DFT results

formula	case	theory	remark	segregation energy averaged over the antisite atoms (from a substitutional site in bulk CuAl₂, negative = favourable) [eV]
Cu substituting for Al at the asymmetric 31° grain boundary (-5 -3 4)/(-3 2 1) in θ-CuAl2	lowest arrangement found, 7.25 antisite atoms per nm²	PBEsol	not checked against measurements; may depend on the cell's size	-0.60